Computed values

Formula, Space group, Case, Method, Remark, Energy of substitution [eV]
monoclinic HgGa₄P₄Se, "Cm, #8", "As dopant on a P site (site 1 of 4), 1-in-12 replacement", DFT-LDA, doubtful: it includes the strain energy of another functional's geometry, 0.13